{"compound": "InGaSe₃ (indium gallium selenide)", "space_group": "Cc", "method": "r2SCAN+rVV10", "electron mass (at 10° from [101]) [m_e]": 0.14, "electron mass (at 10° from [10−1]) [m_e]": 0.18, "electron mass (along b) [m_e]": 0.19}
{"compound": "CH₃ClN₄O₄", "space_group": "P2₁/c", "method": "r2SCAN+rVV10", "electron mass (along a) [m_e]": 12, "electron mass (along b) [m_e]": 25}
{"compound": "C₁₆H₁₅NO₃", "space_group": "P1̄", "method": "r2SCAN+rVV10", "electron mass (at 7° from [110]) [m_e]": 15, "electron mass (at 8° from the normal to the ab plane) [m_e]": 24}
{"compound": "Na4WO5", "space_group": "P-1", "method": "r²SCAN", "electron mass (at 20° from the normal to the ab plane) [m_e]": 2.5, "electron mass (at 14° from a) [m_e]": 5.9, "electron mass (at 14° from the normal to the ac plane) [m_e]": 11}
{"compound": "BrClN₂Sr₄", "space_group": "P2/m", "method": "r²SCAN", "electron mass (at 10° from [10−1]) [m_e]": 0.54, "electron mass (along b) [m_e]": 0.60, "electron mass (at 3° from [101]) [m_e]": 0.62}
{"compound": "CuIn₃Se₅ (copper indium selenide)", "space_group": "P1", "method": "r2SCAN+rVV10", "electron mass (at 7° from [1−1−1]) [m_e]": 0.13, "electron mass (across that direction) [m_e]": 0.11}
{"compound": "BaGeMgSe₄", "space_group": "P2₁/m", "method": "r2SCAN+rVV10", "electron mass (along b) [m_e]": 0.51, "electron mass (at 4° from [101]) [m_e]": 0.52, "electron mass (at 20° from [10−1]) [m_e]": 2.6}
{"compound": "FrCaP", "space_group": "P4/nmm", "method": "r2SCAN+rVV10", "electron mass (in the ab plane) [m_e]": 0.41, "electron mass (along c) [m_e]": 0.94}
{"compound": "AmB₄O₇", "space_group": "Pmn2₁", "method": "r²SCAN", "electron mass (along a) [m_e]": 0.83, "electron mass (along c) [m_e]": 0.92, "electron mass (along b) [m_e]": 1.5}
{"compound": "Ca₃Mn₂O₁₄Si₄", "space_group": "C2/c", "method": "r2SCAN+U", "electron mass (along c) [m_e]": 5.0, "electron mass (along b) [m_e]": 19}
{"compound": "CsF₅SbTl", "space_group": "Cmcm", "method": "r²SCAN", "electron mass (along b) [m_e]": 0.54, "electron mass (along a) [m_e]": 0.87, "electron mass (along c) [m_e]": 2.1}
{"compound": "TiCl₄·5H₂O", "space_group": "C2/c", "method": "r2SCAN+rVV10", "electron mass (at 15° from [10−1]) [m_e]": 6.5, "electron mass (at 5° from [101]) [m_e]": 8.2, "electron mass (along b) [m_e]": 9.7}